First-principles data

At the ωB97M-V//r2SCAN+rVV10 level, the reaction O-SiH3* + H2O2 → O-SiH2(OH)* + H2O (oxidant's insertion; following O-H* + SiH3(NiPr2) → O-SiH3* + HNiPr2; the grafted Si is bonded to one O of the surface) on α-cristobalite SiO2(101) with 4.9 single silanols per nm² (1.63 nm² cell) (remark: not checked against measurements) shows a forward barrier from an intermediate state of 1.52 eV, an apparent barrier referenced to separated reactants of 0.79 eV and a reverse activation energy from an intermediate of 6.27 eV.